DFT results

Compound & Symmetry & System & Theory & Remark & Result \\
\hline
Zr3Ti3Ge2Si & No. 157 & Bi substitutional on Ge (BiGe), 1 in 12 & r²SCAN+SOC & - & density of electronic states g(E) within roughly 0.4 eV on either side of the Fermi level 0.623 states/eV per atom \\
Sr2As(100) & No. 139 & 7.1 Å film & optB88-vdW & - & vacuum work function 2.68 eV \\
A15 V3Ir & No. 223 & Au substitutional on Ir (Au_Ir), 1 in 8 & PBEsol & - & density of electronic states g(E) within roughly 0.4 eV on either side of the Fermi level 0.893 states/eV per atom \\
Sc8C3O & R-3m & In substituting for Sc (next to 3 C), 1 in 16 & r2SCAN & - & density of electronic states g(E) within roughly 0.4 eV on either side of the Fermi level 0.626 states/eV per atom \\
RhSb & - & (001) thin film, about 10 Å thick & TM & - & vacuum work function 4.68 eV \\
TaW6 & - & (10-10) thin film, about 10 Å thick ({541} on the underlying cubic axes), with Re for the outermost W & r2SCAN & - & computed energy band gap 0.00 eV \\
RbCa2Cl5 & No. 71 & - & PET-OMAD-S+D3(BJ) (machine-learned potential) & - & bulk modulus K 31 GPa \\
CaB2S4 & Cc & neutral B-on-S antisite (site 2 of 4), 42-atom cell & HSE06 & doubtful: the result may have an error that comes from the set-up or the analysis & maximum spin magnetic moment on a single atom 0.227 μ_B \\
KAs2 & C2/m & Ba substituting for K, 1 in 12 & SOGGA & doubtful: it includes the strain energy of another functional's geometry & substitutional energy -0.46 eV \\
CoCu2Pd6 & No. 71 & - & MACE-MPA-0 (machine-learned potential) & - & Voigt–Reuss–Hill shear modulus 49.58 GPa; E_Hill 134.2 GPa; highest zone-center phonon frequency of the computed cell 192.2 cm^-1; energy relative to the composition-weighted average of CoPd8 and CoCu8 in their I4/mmm forms -44.15 meV per atom; polycrystalline Poisson's ratio ν (Hill average) 0.353; longitudinal acoustic velocity (polycrystalline average) 4.540 km/s \\
Ta5Nb3 & P4/mmm & (110) surface, 4.6 Å film & PET-OMAD-S (machine-learned potential) & - & surface energy 2.38 J/m^2 \\
ordered CuGa0.75Al0.25O2 & No. 10 & neutral Ga vacancy (VGa) (site 1 of 3), 32-atom cell & PBEsol & - & net spin magnetic moment per cell 3 μ_B; maximum spin magnetic moment on a single atom 0.232 μ_B \\